DFT results

Crystal	System	Functional	Remark	Result
a-Si23.3B14.9O47.6N14.2	-	r2SCAN+rVV10	a learned potential made the glass	⟨Z*⟩ of B 2.11 e; ⟨Z*⟩ of N -1.93 e; ⟨Z*⟩ of O -1.66 e; ⟨Z*⟩ of Si 3.22 e
a-Zn-Hf-Ga-O (cation ratio Zn:Hf:Ga = 63:28:9)	-	r2SCAN+rVV10	a learned potential made the glass	mass density (ρ) 6.883 g cm⁻³; elastic modulus 105.116 GPa; cation coordination number (mean) 4.744; average bond length d_avg 2.013 Å; E_form -2.353 eV atom⁻¹
a-Si21.7Al17.7O41.8N18.8	-	r2SCAN+rVV10	a learned potential made the glass; this method failed its lab check; its conductivities tend to be low	harmonic Allen-Feldman heat conductivity at 300 K 1.23 W/mK; thermal diffusivity (300 K) 0.568 mm²/s
amorphous germanium-antimony-selenium (31 at.% Ge, 7 at.% Sb and 62 at.% Se)	-	r2SCAN+rVV10	a learned potential made the glass	harmonic specific heat at 500 K 0.306 J g⁻¹ K⁻¹; harmonic specific heat at 600 K 0.307 J g⁻¹ K⁻¹
amorphous Hf68Al20Zr12 oxynitride with 28% N	-	r2SCAN+rVV10	a learned potential made the glass	harmonic specific heat at 100 K 0.121 J g⁻¹ K⁻¹; harmonic specific heat at 150 K 0.182 J g⁻¹ K⁻¹; harmonic specific heat at 200 K 0.232 J g⁻¹ K⁻¹; harmonic specific heat at 250 K 0.271 J g⁻¹ K⁻¹; harmonic specific heat at 300 K 0.299 J g⁻¹ K⁻¹; harmonic specific heat at 400 K 0.337 J g⁻¹ K⁻¹
a-Si4N2O5	Co interstitial defect (Co_i)	HSE06 hybrid DFT	this method missed its lab check in oxides; a learned potential made the glass; HSE06 spreads holes too much in silica; only 3 of 6 sites gave a value	σ of the vertical level E − E_V over sites, q = +1 → 0 0.38 eV
amorphous germanium-silicon-tellurium-selenium (42 at.% Ge, 14 at.% Si, 27 at.% Te and 17 at.% Se)	-	r2SCAN with HSE06's shift	a learned potential made the glass; this method failed a lab check: Tauc gap, between like materials	computed optical band gap E_g from the Tauc plot 0.660 eV
molybdenum-nickel-niobium metallic glass (72 at.% Mo, 16 at.% Ni and 12 at.% Nb)	-	r2SCAN meta-GGA	a learned potential made the glass; some cells are partly ordered	harmonic specific heat at 500 K 0.272 J g⁻¹ K⁻¹; harmonic specific heat at 600 K 0.274 J g⁻¹ K⁻¹
a-Hf-Mg-O (cation ratio Hf:Mg = 58:42)	-	r2SCAN+rVV10	a learned potential made the glass; this method failed its lab check; its conductivities tend to be low	harmonic Allen-Feldman heat conductivity at 300 K 0.853 W/mK; thermal diffusivity (300 K) 0.326 mm²/s
a-Si0.056C0.944:H (11 at.% H, mass density 2.723 g cm⁻³)	-	r2SCAN+rVV10	a learned potential made the glass; this method failed its lab check; its conductivities tend to be low	κ_AF at 100 K 0.415 W/mK; κ_AF at 150 K 0.766 W/mK; κ_AF at 200 K 1.11 W/mK; κ_AF at 250 K 1.43 W/mK; κ_AF at 400 K 2.09 W/mK; κ_AF at 500 K 2.35 W/mK
a-Si27.4Ba16.1O27.7N28.8	-	r2SCAN meta-GGA	a learned potential made the glass	static relative permittivity 11.125
amorphous Ge32Sb9Si9Se32S18	-	a learned potential	-	mass density (ρ) 4.059 g cm⁻³; number of atoms per unit volume 36.065 atoms/nm³; average coordination 2.943